DFT results

Formula  Case  Functional  Remark  Adsorption energy, negative when adsorption is favourable [eV]
adsorbed WOCl$_{4}$ on hydroxylated anatase-TiO$_{2}$(001), 4.7 terminal OH/nm²  adsorbed as the whole molecule, 0.78 per square nanometre  r²SCAN+rVV10  not checked against measurements; the real surface's reconstruction is left out  -1.21
Si(OEt)4 adsorbed on amorphous Al2O3 with 7.2 OH per nm²  adsorbed as the whole molecule, 0.45 per square nanometre  HSE06-D3//r²SCAN+rVV10  not checked against measurements; one small patch, and a learned potential made the glass; the surface is metastable, as it has a lower form  -1.56